First-principles data

According to PBE, ScAlN2 [P3m1] has a calculated band gap of 3.13 eV.

According to vdW-DF-cx, a neutral Se vacancy defect (site 3 of 4) in W3MoSe8 [#187] (36-atom supercell, elemental reference states) (remark: doubtful: it includes the strain energy of another functional's geometry) has a formation energy of 3.41 eV.

At the HSE06@PBE level, the (010) surface of SnSi2Ge3 [Imm2] (18.2 Å film, hydrogen-capped) shows a calculated band gap of 1.04 eV.

According to LDA, a (001)-oriented LiBeAs surface [#129] (12.1 Å thick film) has a mean distance to the nearest neighbour of 2.413 Å, a distance between the film's outermost nuclei of 10.03 Å and a shortest distance between two atoms of 2.298 Å.